gas-phase dissociative electron attachment e⁻ + InH3(NCMe) → InH2(NCMe)⁻ (as loosely held pieces) + H, NCMe: acetonitrile; r²SCAN-D4//ωB97X-D3(BJ) (remark: not checked against measurements); 0 K thermochemical limit for the reaction: 1.68 eV
otherwise clean Si0.25Ge0.75(001)-2×1, strained to the lattice of Si (−3.0%), reaction H* + H* → H2(g) (recombinative desorption) at the two atoms of one dimer (Si-H and Si-H), 2.36 nm² cell; HSE06-D3(BJ)//r²SCAN+rVV10 (remark: r2SCAN+rVV10 missed its lab check on barriers; one random arrangement of the alloy); E_a: 2.42 eV; reverse activation energy from the adsorbed products: 0.57 eV
CuAl (space group C2/m, #12), missing Al atom, unit cell angle β = 125°; r2SCAN meta-GGA (remark: not checked against measurements; its lowest form is Cu vacancy plus Cu on Al's site); activation volume of migration along the b axis: 3.2 Å^3; harmonic transition state theory (hTST) attempt frequency for jumps along b: 5.0 THz; magnitude of the imaginary frequency at the saddle point along b: 3.1 THz
aqueous conversion of [In(C2H7NO)2(H2O)2]³⁺ (distorted octahedral, singlet, ligand bound by 2 alcohol OH and 2 amine N, protonated at coordinated alcohol O ×2) to [In(C2H7NO)(C2H8NO)(OH)(H2O)3]³⁺ (octahedral, singlet, ligand bound by 1 alcohol OH and 1 amine N, protonated at alcohol O, amine N and coordinated alcohol O), balanced by liquid water; ligand, in any protonation state: ethanolamine; LC-ωPBE-D3(BJ)/SMD//B3LYP-D4 with no outer waters (remark: not checked against measurements); standard free energy change ΔG° at 25 °C: 32.1 kJ mol⁻¹